When an O atom (neighbours Ga at 1.93 Å (which has 6 O), In at 2.16 Å (5 O), In at 2.19 Å (5 O)) in amorphous InGaZnO4 (defect-free, quenched sample 4, 1 eV broadening, energy scale calibrated to ZnO's measured peak) is calculated with r²SCAN with half a core hole (remark: such values missed their lab check; a learned potential made the glass), the O K-edge absorption onset at a cross section of 0.25 Mb is 531.37 eV, the center of gravity of the O K-edge absorption from 528 to 548 eV is 538.53 eV, the O K-edge XAS peak position (1st of 3 peaks) is 532.7 eV, the O K-edge absorption peak energy (2nd of 3 peaks) is 534.8 eV and the energy of the 3rd of 3 absorption maxima at the oxygen K edge is 539.5 eV.